Simulation summary

amorphous In-Ga-Zn-O (In:Ga:Zn = 1:4:1), Ga atom (neighbours O at 1.82, 1.87, 1.88 and 1.88 Å; nearest metal Ga at 2.87 Å; 3.72 Å from the defect) at interstitial H (charge +1; as a hydroxyl; nearest metals In at 2.5 Å, In at 2.7 Å, Ga at 3.0 Å, In at 3.2 Å and In at 3.3 Å)
functional: HSE06 on r2SCAN geometries
remark: such values missed their lab check; a learned potential made the glass; the sign means little, as η is near 1
⁷¹Ga quadrupolar coupling constant C_Q: -11.0 MHz
quadrupolar asymmetry parameter ηQ: 0.93

amorphous In-Ga-Zn-O (In:Ga:Zn = 3:2:1), Ga atom (bonded to 4 O; 3.82 Å from the defect) at an O vacancy holding one H (charge +1; as H on metal; the missing O was bonded to 3 In and 1 Ga; nearest metals Ga at 2.1 Å, In at 2.2 Å, In at 2.3 Å, In at 2.6 Å and Zn at 3.6 Å)
functional: DFT (r2SCAN)
remark: such values missed their lab check; a learned potential made the glass
⁷¹Ga quadrupolar coupling constant C_Q: 9.7 MHz
quadrupolar asymmetry parameter ηQ: 0.63

amorphous InGaZnO4 of low density (4.75 g/cm³), Ga atom (bonded to 5 O; 3.35 Å from the defect) at an O vacancy holding one H (charge +1; as H on metal; the missing O was bonded to 1 In, 1 Ga and 2 Zn; nearest metals Zn at 1.7 Å, Zn at 1.9 Å, Ga at 2.2 Å, In at 2.5 Å and Zn at 3.1 Å)
functional: LAK on r2SCAN geometries
remark: such values missed their lab check; a learned potential made the glass
⁷¹Ga quadrupolar coupling constant C_Q: 18.2 MHz

amorphous In-Ga-Zn oxide (In:Ga:Zn = 5:1:3), Ga atom (bonded to 4 O; 2.53 Å from the defect) at interstitial H (charge -1; as H on metal; nearest metals In at 1.8 Å, Zn at 1.9 Å, In at 2.3 Å, Ga at 2.5 Å and Zn at 3.4 Å)
functional: LAK on r2SCAN geometries
remark: such values missed their lab check; a learned potential made the glass; usually not the lowest form at this charge
⁷¹Ga quadrupolar coupling constant C_Q: 12.2 MHz

amorphous In-Ga-Zn-O (In:Ga:Zn = 2:1:1), Ga atom (bonded to 4 O; 3.93 Å from the defect) at interstitial H (charge -1; as H on metal; nearest metals Zn at 1.7 Å, In at 2.0 Å, Ga at 2.7 Å, In at 3.2 Å and In at 3.3 Å)
functional: HSE06 on r2SCAN geometries
remark: such values missed their lab check; a learned potential made the glass; usually not the lowest form at this charge
⁷¹Ga quadrupolar coupling constant C_Q: -20.2 MHz

amorphous In-Ga oxide (In:Ga = 1:1), Ga atom (bonded to 5 O; 2.42 Å from the defect) at interstitial H (charge +1; as a hydroxyl; nearest metals Ga at 2.4 Å, In at 2.6 Å, In at 2.6 Å, In at 2.9 Å and In at 3.2 Å)
functional: DFT (r2SCAN)
remark: such values missed their lab check; a learned potential made the glass
⁷¹Ga quadrupolar coupling constant C_Q: -26.2 MHz
quadrupolar asymmetry parameter ηQ: 0.36

amorphous In-Ga-Zn-O (In:Ga:Zn = 1:3:6), Ga atom (neighbours O at 1.84, 1.88 and 1.93 Å; H at 1.56 Å; nearest metal Zn at 3.02 Å; 1.56 Å from the defect) at an O vacancy holding one H (charge -1; as H on metal; the missing O was bonded to 2 Ga and 2 Zn; nearest metals Ga at 1.8 Å, Ga at 2.2 Å, Zn at 2.4 Å, Zn at 2.6 Å and Zn at 2.9 Å)
functional: DFT (r2SCAN)
remark: such values missed their lab check; a learned potential made the glass; metals trap two of the electrons, and in HSE06 such forms are almost never as stable as charge +1; the sign means little, as η is near 1
⁷¹Ga quadrupolar coupling constant C_Q: -17.9 MHz
quadrupolar asymmetry parameter ηQ: 0.94

amorphous In-Ga-Zn oxide (In:Ga:Zn = 2:1:2), Ga atom (bonded to 4 O at 1.84 to 1.88 Å), defect-free, quenched sample 4
functional: r2SCAN with semicore states
remark: such values missed their lab check; a learned potential made the glass
⁷¹Ga quadrupolar coupling constant C_Q: 26.6 MHz

amorphous In-Ga-O with In:Ga = 2:1, Ga atom (bonded to 4 O; to 5 O without the defect; 2.45 Å from the defect) at interstitial H (charge -1; as H on metal; nearest metals In at 1.9 Å, Ga at 2.4 Å, In at 2.6 Å, Ga at 2.9 Å and In at 3.0 Å)
functional: HSE06 on r2SCAN geometries
remark: such values missed their lab check; a learned potential made the glass; usually not the lowest form at this charge
⁷¹Ga quadrupolar coupling constant C_Q: -18.6 MHz

amorphous In-Ga-Zn-O (In:Ga:Zn = 10:1:1), Ga atom (bonded to 5 O at 1.86 to 2.12 Å), no defects, quench #1
functional: DFT (r2SCAN)
remark: such values missed their lab check; a learned potential made the glass
⁷¹Ga quadrupolar coupling constant C_Q: -22.0 MHz
quadrupolar asymmetry parameter ηQ: 0.65

amorphous In-Ga-Zn oxide (In:Ga:Zn = 1:1:2), Ga atom (bonded to 4 O; 2.43 Å from the defect) at an O vacancy holding two H (charge +2; as one H on metal and a hydroxyl; the missing O was bonded to 1 In, 1 Ga and 2 Zn; nearest metals In at 2.0 Å, Zn at 2.2 Å, Zn at 2.4 Å, Ga at 2.6 Å and Zn at 3.5 Å)
functional: DFT (r2SCAN)
remark: such values missed their lab check; a learned potential made the glass; includes a lasting rearrangement of the glass
⁷¹Ga quadrupolar coupling constant C_Q: -19.3 MHz
quadrupolar asymmetry parameter ηQ: 0.81

amorphous-phase Ga2O3, Ga atom (bonded to 4 O; to 5 O without the defect; 2.25 Å from the defect) at an O vacancy (charge +2; the missing O was bonded to 3 Ga; nearest metals Ga at 2.2 Å, Ga at 2.4 Å, Ga at 2.7 Å, Ga at 3.4 Å and Ga at 3.5 Å)
functional: LAK on r2SCAN geometries
remark: such values missed their lab check; a learned potential made the glass
⁷¹Ga quadrupolar coupling constant C_Q: -22.1 MHz

amorphous In-Ga-Zn-O (In:Ga:Zn = 2:2:1), Ga atom (bonded to 4 O; 3.87 Å from the defect) at interstitial H (charge -1; as H on metal; nearest metals Ga at 1.6 Å, Ga at 2.4 Å, Zn at 2.5 Å, Zn at 3.0 Å and In at 3.5 Å)
functional: DFT (r2SCAN)
remark: such values missed their lab check; a learned potential made the glass; usually not the lowest form at this charge; includes a lasting rearrangement of the glass
⁷¹Ga quadrupolar coupling constant C_Q: -26.1 MHz
quadrupolar asymmetry parameter ηQ: 0.62

amorphous Ga-Zn oxide (Ga:Zn = 1:1), Ga atom (bonded to 4 O at 1.81 to 1.91 Å), defect-free, quenched sample 2
functional: LAK on r2SCAN geometries
remark: such values missed their lab check; a learned potential made the glass
⁷¹Ga quadrupolar coupling constant C_Q: 16.3 MHz

amorphous In-Ga oxide (In:Ga = 3:1), Ga atom (bonded to 4 O at 1.83 to 1.91 Å) (the higher in coupling of 2 such), defect-free, quenched sample 3
functional: LAK on r2SCAN geometries
remark: such values missed their lab check; a learned potential made the glass; the sign means little, as η is near 1
⁷¹Ga quadrupolar coupling constant C_Q: 10.8 MHz

amorphous In-Ga oxide (In:Ga = 1:2), Ga atom (bonded to 5 O; 3.83 Å from the defect) at an O vacancy holding one H (charge -1; as H on metal; the missing O was bonded to 4 In; nearest metals In at 2.0 Å, In at 2.1 Å, In at 2.2 Å, In at 2.8 Å and Ga at 3.3 Å)
functional: HSE06 on r2SCAN geometries
remark: such values missed their lab check; a learned potential made the glass; metals trap two of the electrons, and in HSE06 such forms are almost never as stable as charge +1; the sign means little, as η is near 1
⁷¹Ga quadrupolar coupling constant C_Q: -9.1 MHz